DFT results

## bare TiN(100), 1-octanethiol adsorbed, 1.78 nm² cell
transition-state theory on rev-vdW-DF2//r2SCAN+rVV10 results
remark: not checked against measurements
E_a(molecular desorption, 250 °C) in the Arrhenius rate law: 1.24 eV
log10 of the molecular desorption rate constant in s⁻¹ at 150 °C: 4.6
log10 of the molecular desorption rate constant in s⁻¹ at 250 °C: 7.5
log10 of the molecular desorption rate constant in s⁻¹ at 350 °C: 9.4
log10 of the molecular desorption rate constant in s⁻¹ at 450 °C: 10.8

## HfSi2 [#63], migration of a lattice Si atom into a neighboring V_Si site, 2.39 Å jump with fractional vector 0, -0.11, -0.5, from the 4c Si site whose nearest neighbor is Si at 2.39 Å to an equivalent one
DFT (PBEsol) results
remark: not checked against measurements
saddle-point energy relative to the initial state: 0.34 eV

## Rh2Ga9 [P21/c], r2SCAN structure, axes b < a < c
LAK + Boltzmann transport with a constant mean free path results
remark: not checked against measurements
transverse orbital magnetoresistance Δρ/ρ at Bλ = 100 T nm (averaged over three axes): 3.2 %
transverse orbital magnetoresistance Δρ/ρ at Bλ = 1000 T nm (averaged over three axes): 59 %
orbital magnetoresistance with field parallel to current (average of three axes, B times mean free path = 100 T nm): 1.6 %
orbital magnetoresistance with field parallel to current (average of three axes, B times mean free path = 1000 T nm): 25 %

## interstitial B at the coincidence interface of tetragonal MoSi2(110) with β-Si3N4(0001), one solute atom per 0.53 nm², matched at 3:1 surface cells, rotated by 29.9°, Si3N4 strained by 3.1% and 2.8%
r2SCAN meta-GGA results
remark: this method missed its lab check; an idealized interface, with no sites tried inside the Si3N4; the fracture surfaces are metastable; may not be fully relaxed
Rice-Wang change in work of separation per solute atom, solute on the MoSi2 fracture surface (negative if embrittling): 1.68 eV
solute effect on work of separation, ΔW_sep per unit area, solute on the MoSi2 cleavage surface: 0.51 J/m2

## Ru at the Σ5 (310)[001] symmetric tilt grain boundary in fcc Rh, substituting for Rh 1.8 Å from the boundary plane, one solute atom per 0.91 nm²
r2SCAN meta-GGA results
remark: this method missed its lab check
segregation energy from substitutional solution in bulk rhodium (negative when the solute is bound): 0.02 eV

## low-density a-InGaZnO4 model with ρ = 4.75 g·cm⁻³, O atom (bonded to 2 In and 1 Zn; 3.00 Å from the defect) at an O vacancy holding one H (charge -1; as H on metal; the missing O was bonded to 2 In and 1 Ga; nearest metals Ga at 1.7 Å, In at 1.9 Å, Ga at 3.3 Å, Zn at 3.6 Å and In at 3.7 Å)
LAK on r2SCAN geometries results
remark: such values missed their lab check; a learned potential made the glass; it may ionize in a larger cell; metals trap two of the electrons, and in HSE06 such forms are almost never as stable as charge +1
C_Q (e²qQ/h) of ¹⁷O: 5.17 MHz

## YSi [Cmcm], C on Si's site
RPBE + defect scattering theory results
remark: not checked against measurements; another form has nearly the same energy
Tr(Δρ_0)/(3c) (c → 0): 25.0 μΩ cm per at.%

## clean (110) surface of tungsten, reaction Si(OH)(OtBu)3 → Si(OH)(OtBu)2* + OtBu* (Si(OH)(OtBu)3 = tris(tert-butoxy)(hydroxy)silane), 1.13 nm² cell, gas at 10 Pa
transition-state theory on rev-vdW-DF2//r2SCAN+rVV10 results
remark: this method missed its lab check on sticking probabilities; crowded by its periodic images; with estimated vibrations
decadic logarithm of the reverse reaction rate constant, k in s⁻¹, at 250 °C: -0.1
log10 of the reaction probability per surface collision at 250 °C: 0.0

## pair of neutral Ca and Ge atoms in vacuum, lowest electronic state found, spin-unrestricted
scalar-relativistic ωB97M-V results
remark: unlike r2SCAN's
difference between the numbers of majority- and minority-spin electrons at 0.45 Å: 2
difference between the numbers of majority- and minority-spin electrons at 0.5 Å: 2
difference between the numbers of majority- and minority-spin electrons at 0.9 Å: 0.00

## SiI3OH on the Mo/Si-terminated (110) surface of tetragonal MoSi2
RPBE//rev-vdW-DF2 results
remark: the same calculation in rev-vdW-DF2 missed its lab check
E_ads (negative if bound): -1.32 eV
formation energy relative to H2O(g), SiH4(g), HI(g) and H2(g): -3.74 eV

## CHCHO adsorbate on Ru(0001)
rev-vdW-DF2 results
nearest surface Ru distance from adsorbate C: 2.14 angstrom
nearest surface Ru distance from adsorbate O: 2.08 angstrom
C–H bond length in the adsorbate: 1.11 angstrom
C–C bond length in the adsorbate: 1.42 angstrom
C–O bond length in the adsorbate: 1.28 angstrom

## amorphous Al2O3 with 7.2 OH groups/nm², surface Al atom (bonded to 5 O, and to F of the adsorbate; 3.5 Å below the adsorbate-free surface's top heavy atom) beside intact adsorbed ClF3, coverage 0.90 per nm²
HSE06 ΔSCF on r2SCAN+rVV10 geometries results
remark: its lab check passed, but had no case like this; one small patch, and a learned potential made the glass; the surface is metastable, as it has a lower form; at best metastable, as a reacted form is lower
ΔBE(Al 2p3/2) vs. the substrate peak: 0.09 eV

## Pca2_1 Hf0.5Zr0.5O2 (010) slab in vacuum (6 cation layers), polar axis c, Hf and Zr in alternate planes, with 2 NH3 taken up on each face per 27 Å² cell
r2SCAN+rVV10 results
remark: not checked against measurements
mean cation–anion bond length in cation layer 1 (numbered from the surface, average of the two faces): 2.148 angstrom
mean cation–anion bond length in cation layer 2 (numbered from the surface, average of the two faces): 2.138 angstrom
mean cation–anion bond length in cation layer 3 (numbered from the surface, average of the two faces): 2.143 angstrom

## ordinary Si-Si bond close to the interface of SiO2 with Si0.5Ge0.5(001) coherently strained to Si, 1.6 Å into the Si0.5Ge0.5 from interface 1, total charge +1, reaction: Si-H-Si → Si-Si + H on a nearby anion
r2SCAN + transition-state theory with a kT/h prefactor results
remark: one path at one site in one model; not checked against measurements
log₁₀ of the forward reaction rate (s⁻¹) including zero-point energy at 125 °C: -4.2
log₁₀ of the forward reaction rate (s⁻¹) including zero-point energy at 400 °C: 3.0

## Ge [#227], Li interstitial at the (111) CTB, charge +1
PBEsol on rescaled r2SCAN geometries (VASP) results
remark: not checked against measurements; the reference site may not be converged
ΔE_seg, most favourable site in the fault, negative values favouring segregation: -0.103 eV

## an isolated pair of neutral N and Rh atoms, lowest electronic state found
scalar-relativistic r2SCAN results
energy spacing of the two most stable electronic configurations identified at an interatomic distance of 1.1 Å: 0.71 eV
energy spacing of the two most stable electronic configurations identified at an interatomic distance of 1.2 Å: 0.47 eV
energy spacing of the two most stable electronic configurations identified at an interatomic distance of 1.3 Å: 0.19 eV
energy spacing of the two most stable electronic configurations identified at an interatomic distance of 1.4 Å: 0.07 eV
energy spacing of the two most stable electronic configurations identified at an interatomic distance of 1.5 Å: 0.28 eV

## gas-phase fragmentation reaction [Hf(NCO)3]⁺ → [NCO]⁺ + Hf(NCO)2
ωB97M-V//ωB97X-D3(BJ) results
remark: not checked against measurements
dissociation energy (T = 0 K): 9.69 eV

## *NbCl5 + *SiCl3 → *NbCl4 + *SiCl4 on Si-terminated NbSi2(10-12)
rev-vdW-DF2 results
remark: this method puts whole depositions too far uphill
Δ_rE for separately adsorbed species: 0.53 eV

## MoO(acac)(ads) → MoO(ads) + acac(ads) on Mo(110), acac: acetylacetonate
optB88-vdW//rev-vdW-DF2 results
remark: the same calculation in rev-vdW-DF2 missed its lab check; the barrier may be far too high, as the path may not begin at the reactant's lowest pose
E_a from the adsorbed reactant: 0.91 eV

## the aqueous conversion of [Cd(C2H3O2)(H2O)5]⁺ (octahedral, singlet, ligand bound by 1 carboxyl O) to [Cd(C2H3O2)(H2O)6]⁺ (capped octahedral, singlet, ligand bound by 1 carboxyl O), balanced by liquid water; ligand, in any protonation state: acetate
ωB97M-V/SMD//B3LYP-D4 with 12 explicit outer waters and a learned potential's vibrations results
remark: not checked against measurements; unsure by about 10 kJ/mol
ΔG⦵ at 25 °C: 25.0 kJ/mol

## Si(100)-(2×1), with one H on each dimer atom, reaction Si-H* + RuCp2 → Si-Ru(C5H5)* + CpH (RuCp2 = bis(cyclopentadienyl)ruthenium), 1.18 nm² cell
optB88-vdW//r2SCAN+rVV10 results
remark: r2SCAN+rVV10 missed its lab check on barriers
E_a from the adsorbed state: 1.75 eV
transition-state energy relative to the separated reactants: 1.06 eV

## elementary step CH2* + * → CH* + H* on RuAl(100) with Al termination
r2SCAN+rVV10//rev-vdW-DF2 results
remark: not checked against measurements
Δ_rE for separately adsorbed species: 0.58 eV

## hydroxylated wurtzite ZnO(0001) surface with 5.6 OH per nm² in bridge sites, surface O atom (bonded to H and 2 Zn; donating an H bond to O; 0.1 Å above the adsorbate-free surface's top heavy atom) beside the adsorbed product of the step O-H* + Hf(NMe2)4 → O-Hf(NMe2)3* + HNMe2, coverage 0.92 per nm²
r2SCAN+rVV10 results
remark: the slab has an unscreened polarization field; the product may have lower forms
length of the O–H bond: 0.98 angstrom
shortest O-Zn bond distance: 2.03 angstrom
longest O–Zn bond: 2.05 angstrom
H···acceptor distance of the hydrogen bond donated to O: 1.97 angstrom

## ZrSi [Cmcm], interstitial Si
r2SCAN meta-GGA results
remark: this method missed its lab check on diffusion in compounds; a lower path may exist
migration energy along the b axis: 2.68 eV
activation energy Q for diffusion ∥ b, defect formation energy plus migration barrier, stoichiometric compound at 300 °C: 7.36 eV